Computed values

## Ta5Al2C3 in R-3m
MACE-MPA-0 (machine-learned potential) results
average volume per atom: 14 Å^3/atom

## Ba$_{3}$HfTi$_{2}$O$_{9}$ in P4/mmm
MACE-MPA-0 (machine-learned potential) results
remark: without LO-TO splitting
highest-frequency Γ mode without LO–TO splitting: 724 cm-1

## Cd$_{2}$SSe in P$\bar{4}$m2
vdW-DF-cx results
frequency of the lowest Γ-point optical mode (negative values denote imaginary frequencies): 40.10 cm-1

## LaScAl2O6 in I-42m
WC results
remark: doubtful: it includes the strain energy of another functional's geometry
formation energy per atom: -3.5 eV per atom

## HfSnS$_{4}$ in P2/m
PET-MAD-S 1.6+D3(BJ) (machine-learned potential) results
formation energy per atom: -1.2 eV per atom

## cubic SrTiO$_{3}$, +0.8% (001) biaxial strain
rigid-ion Morse (force field) results
energy difference ΔE with respect to the unstrained lattice: 1.204 meV atom⁻¹
direction-averaged in-plane stress σ$_{ip}$ (positive for tension): 1.973 GPa

## CuHP2O6 in R32
DFT (PBEsol) results
formation energy per atom: -1.1 eV per atom

## Cu$_{4}$ICl$_{3}$ in P$\bar{4}$3m, -3% (111) biaxial strain
DFT (PBEsol) results
remark: without LO-TO splitting
highest-frequency Γ mode without LO–TO splitting: 262 cm-1